- Ni-Pt-Al compound NiPt3Al8 [Pm-3m, no. 221]: r²SCAN density of states within about 0.4 eV of the Fermi level 0.393 states/eV per atom
- BaSe3 (barium selenide) [P-421m, no. 113]: r²SCAN lowest optical phonon at the zone centre (negative if imaginary) 57.74 cm⁻¹, mean electronic relative permittivity 6.966, long-wavelength refractive index (mean over directions) 2.639